First-principles data

According to HSE06, the (100) surface of Np2Pd2In (space group P4/mbm) (3.8 Å film) (remark: not the ground state) has a magnetic moment of 1.8 Bohr magnetons per atom.

At the HSE06 level, intermetallic Ta5W2(0001) surface (space group R-3m) (thickness t = 6.5 Å) (remark: doubtful: it includes the strain energy of another functional's geometry) shows a surface energy per unit area of 3.7 J m⁻².

At the r2SCAN+rVV10 level, a palladium-for-rhodium substitution in intermetallic NbRhPtCu (space group I-4m2) (1 out of 8) shows an electronic density of states near the Fermi level (within about 0.4 eV) of 0.394 states/eV per atom.

At the PET-OMat-S (machine-learned potential) level, yttrium silver selenide (Y2AgSe) (space group Cmcm) shows a cell volume per atom of 25 Å³/atom.

According to r2SCAN, intermetallic CrPt6Ni (space group P4/mmm) has an electronic density of states near the Fermi level (within about 0.4 eV) of 1.159 states/eV per atom, a spin polarisation in the vicinity of the Fermi level of 10.09 % and a maximum site-projected spin moment of 3.040 Bohr magnetons.

At the r2SCAN+D3(BJ) level, ZrNa2Ge2SO6 (space group P1) (large pair separation) (remark: doubtful: the reference from which the result counts may be unsound) shows a binding energy E_b of the defect pair (negative for attraction) of 0.514 eV.

According to PBEsol, a silver-for-platinum substitution (site 2 of 2) in intermetallic La3IrPt2 (space group C2/m) (1 out of 12) has an electronic density of states near the Fermi level (within about 0.4 eV) of 0.612 states/eV per atom.

In the lab, undoped ZrS2 (1T, P-3m1) shows a band gap of 1.68 eV. According to r2SCAN-L, a neutral zirconium vacancy (site 1 of 2) in zirconium(IV) sulfide (ZrS2) (space group C2/m) (calculated in a cell of 36 atoms) has a calculated maximum gap around the Fermi energy of 1.410 eV and a calculated occupied-unoccupied gap of 1.410 eV.

According to EV93, ordered Hg0.5Zn0.5Se0.25Te0.75(11-20) surface (space group P3m1) (thickness t = 8.7 Å) has an E_vac − E_CBM of 3.6 eV.

According to BEEF-vdW, intermetallic Ta2WMn(100) surface (space group Pmma) (thickness t = 8.9 Å) has an electronic density of states near the Fermi level (within about 0.2 eV) of 0.865 states/eV per atom.

According to HSE12, GeSSe (space group P21/c) has a calculated band gap E_g of 3.5 eV.

At the PBEsol level, a neutral copper vacancy (next to 4 Ag and 8 Cu) in intermetallic AgCu3 (space group P4/mmm) (supercell of 32 atoms, under copper-rich conditions) shows an E_f of 1.0 eV.

According to LDA, the (110) facet of plutonium monotelluride (PuTe) (space group Fm-3m) (thickness t = 8.7 Å) has a magnetic moment of 2.9 Bohr magnetons per atom.

According to r2SCAN, the (100) facet of cesium actinium fluoride (CsAc2F7) (space group Cmmm) (thickness t = 15.5 Å) has a surface energy per unit area of 0.4 J m⁻².

According to AM05, intermetallic Rh4CoNi5 (space group C2/m) has an electronic density of states near the Fermi level (within about 0.2 eV) of 1.688 states/eV per atom, a spin polarisation in the vicinity of the Fermi level of -14.22 % and a maximum site-projected spin moment of 1.695 Bohr magnetons.

At the HISS level, a sheet of CuSO4 (space group P21/m) (1 layer) (remark: not the ground state) shows a magnetic moment of 0.2 Bohr magnetons per atom.

At the PBEsol level, intermetallic Mg2Er(10-10) surface (space group P6_3/mmc) (thickness t = 5.3 Å) shows a work function φ of 3.1 eV.

According to HSE06, a carbon-for-nitrogen substitution in CdThNAs (space group R-3m) (1 out of 8) has a calculated maximum gap around the Fermi energy of 1.120 eV and a calculated occupied-unoccupied gap of 0.000 eV.

According to r2SCAN, a manganese-for-vanadium substitution in intermetallic NbVW2 (space group F-43m) (1 out of 8) has a cell parameter a of 6.299 Å, a ⟨d_NN⟩ (dopant site, 8-fold coordination) of 2.706 Å and a volumetric strain based on volume per atom of -0.482 %.

According to r2SCAN, Sn substituting for Ga in CaPtPdGa2 (space group I-4m2) (1 in 10) has a cell parameter a of 4.253 Å, a lattice parameter c of 10.54 Å, a ⟨d_NN⟩ (dopant site, 5-fold coordination) of 2.650 Å and a volumetric strain based on volume per atom of 2.303 %.

According to BEEF-vdW, a magnesium-for-silicon substitution in B27 titanium monosilicide (dopant: Mg, 25%) has an electronic density of states near the Fermi level (within about 0.4 eV) of 0.706 states/eV per atom.

At the HSE06 level, intermetallic TaPd5Al4(110) surface (space group P4/mmm) (thickness t = 8.4 Å) shows an electronic density of states near the Fermi level (within about 0.2 eV) of 0.392 states/eV per atom.

According to r2SCAN, the neutral oxygen interstitial in intermetallic FeCo3 (space group I4/mmm) (calculated in a cell of 32 atoms) (remark: doubtful) has a total spin moment m_s of the cell of 65.34 Bohr magnetons.

At the PET-OMat-S (machine-learned potential) level, ThTlAuSe3 (space group Cmcm) shows a ΔE_f of -1.0 eV/atom.

At the PBEsol level, intermetallic CoPt2(001) surface (space group Cmcm) (thickness t = 3.8 Å) shows a magnetic moment of 1.0 Bohr magnetons per atom.

At the PBEsol level, an arsenic-for-silicon substitution (site 5 of 5) in Sn4Ge3Si5 (space group P3m1) (1 out of 15) shows a calculated occupied-unoccupied gap of 0.000 eV.

At the r2SCAN+D3(BJ) level, a sheet of Sn2Ge2S3Se5 (space group Pm) (1 layer) shows a cleavage energy E_cl of 0.3 J m⁻².

According to r2SCAN, the (001) facet of lutetium vanadium oxide (LuVO3) (space group Pnma) (thickness t = 5.1 Å) has a magnetic moment of 0.4 Bohr magnetons per atom.

At the r2SCAN+rVV10 level, Cr2TiTeS5 (space group Cm) shows a magnetic moment of 0.5 Bohr magnetons per atom.

According to HSE06, Ru substituting for Si in YSi2 (space group P6/mmm) (1 in 16) has an electronic density of states near the Fermi level (within about 0.4 eV) of 0.350 states/eV per atom.

According to r2SCAN+SOC, Al substituting for Si (site 2 of 3) in Mg9Si5 (space group P63/m) (1 in 10) has a substitution energy E_sub of 0.7 eV.

According to PBEsol, intermetallic ScZrRuIr(110) surface (space group F-43m) (thickness t = 6.8 Å) has a work function φ of 4.3 eV.